Simulation summary

crystal  space group  case  method  result
InGa2SbAs2  P3m1, No. 156  -  optB88-vdW  minimum optical phonon frequency ω_min at the Γ point (imaginary modes negative) 37.89 1/cm
CoCu3  Cmmm, No. 65  uniaxial strain ∥ [100]: +3%, transverse dimensions constant  DFT-PBE  computed band gap E_g 0.0 eV